Task: estimate the LAK on r²SCAN geometries result for an O atom (bonded to 3 Ga; 2.76 Å from the defect) at interstitial H (charge +1; as a hydroxyl; nearest metals Ga at 2.4 Å, Zn at 2.5 Å, Zn at 2.6 Å, Zn at 2.8 Å and Ga at 2.9 Å) in gallium zinc oxide (amorphous, 1 Ga per 2 Zn) (remark: such values missed their lab check; a learned potential made the glass; includes a lasting rearrangement of the glass).
Answer: NQCC C_Q for ¹⁷O 5.22 MHz

Task: estimate the DFT-r2SCAN result for Zn2SnO4 (P4122) with 6.25% Ti substitution for Zn (1.5×10²¹ cm⁻³) (neutral dopant in a periodic supercell, site coordinated by 6 O, undoped r2SCAN lattice parameters, site symmetry 2, without SOC) (remark: not checked against measurements).
Answer: total magnetization per dopant atom 1 μB, Ti magnetic moment 0.86 μB and magnetic moment μNN on the neighbors of Ti -0.03 μB

Task: estimate the optB88-vdW//rev-vdW-DF2 result for the reaction Ti(CH3)2Cp2* + H* → Ti(CH3)Cp2* + CH4* on N/Ti-terminated TiN(100) (remark: the same calculation in rev-vdW-DF2 missed its lab check).
Answer: activation energy relative to the separately adsorbed reactants 1.00 eV

Q: What does r²SCAN+rVV10 give for the reaction Cl* + H* → HCl(g) (recombinative desorption) at the two atoms of one dimer (Si-Cl and Si-H) on otherwise clean Si0.5Ge0.5(001)-2×1 (2.46 nm² supercell) (remark: not checked against measurements; one random arrangement of the alloy)?
A: The reaction energy including product desorption is 2.86 eV.